Computed values

With r²SCAN+rVV10, we obtain for the (01-11) V2Ti surface [P-3m1] a work function of 4.57 eV.
With r2SCAN, we obtain for the (110) surface of ZrNb2C3 [P4/nmm] a work function of 3.54 eV.
With r2SCAN, we obtain for the (001) Bi2PdRh2Mg surface [Cmmm] a work function of 4.22 eV.
With r²SCAN+rVV10, we obtain for the (110) half-Heusler SnCoTa surface (no spin) a work function of 4.61 eV.
Calculations on the (11-1) Rh2ZrY4N surface [C2/c] with PBEsol yield a work function of 3.46 eV.
With r2SCAN, we obtain for the (2-1-13) Nb3BN surface [R-3] a work function of 4.62 eV.
With r²SCAN+rVV10, we obtain for the (105) surface of Hf2Au3 [I4/mmm] a work function of 4.58 eV.
Calculations on the (0001) NiTa2S6 surface [P-3m1] with r²SCAN+rVV10 yield a work function of 6.04 eV.
With r2SCAN, we obtain for the (110) AlBeB surface [F-43m] a work function of 4.42 eV.
Calculations on the (21-32) Al3Hf5N surface [P6_3/mcm] with r2SCAN yield a work function of 3.63 eV.
With r2SCAN, we obtain for the (10-10) surface of La4InO3 [P63/mmc] a work function of 2.76 eV.
Calculations on the (0001) Re4MoN3 surface [P-6m2] with r2SCAN yield a work function of 5.76 eV.
With r2SCAN, we obtain for the (10-10) Zn3Co surface [P6_3/mmc] a work function of 4.48 eV.
Calculations on the (21-30) CaB2 surface [P6/mmm] with r2SCAN yield a work function of 2.31 eV.
With r2SCAN, we obtain for the (130) AlK6As2 surface [Ibam] a work function of 2.46 eV.
With r2SCAN, we obtain for the (221) MnMgB4 surface [Cmmm] a work function of 4.52 eV.